Computed values

With HSE06 on r2SCAN geometries, we obtain for an extra Ge atom in phosphosilicate glass with one P to eight Si (charge +3, Fermi level at mid-gap, mean over cells' lowest sites) (remark: not checked against measurements; the glass is a bond-switching model) a solution energy relative to a free Ge atom of 2.67 eV. With optB88-vdW//rev-vdW-DF2, we obtain for Cl adsorbed on the Si-terminated (112) surface of tetragonal WSi2 with 9.6 preadsorbed F atoms per nm² (1.24 nm² of surface per periodic cell) (remark: the same calculation in rev-vdW-DF2 missed its lab check on clean surfaces; the surface itself rearranges; the layer rearranges into a higher form than its reference, and a lower one may exist; may include a further rebuilding of the surface) an adsorbate binding energy (negative = attractive) of -3.42 eV and a ΔΔE_ads vs. clean surface (positive = weaker binding) of 0.38 eV. Calculations on vacancy-compensated Ba-doped Pca2₁ Hf0.5Zr0.5O2, Ba on 6.25% of cation sites and vacancies on 3.12% of O sites (film orientation (111), biaxial strain 0%, alloy model: one Hf15Zr15Ba2O62 SQS, domain state: single, tensor axes: 1 = long axis, 3 = P direction from the fluorite reference) with DFT-LDA (remark: not checked against measurements) yield a d33,f along the film normal of -3.90 pm/V. Calculations on Cl trapped at a vacancy of Ni in Al3Ni2 [No. 164] (Cl neighboring 4 Al, incl. Ni vacancy formation, μ_Cl from HCl with H2 as product, μ_Ni from pure Ni) with r2SCAN+rVV10 on rescaled r2SCAN geometries (remark: not checked against measurements) yield an E_sol (no ZPE) of 3.45 eV and a zero-point-corrected dissolution energy (zero-point term from r²SCAN) of 3.44 eV.